NbSi$_{4}$C$_{5}$ [Cm], $\mathrm{N_{C}}$ (next to 4 Si), 1 in 25 by PET-MAD-S 1.6 (machine-learned potential) → substitution energy E$_{sub}$ -0.9 eV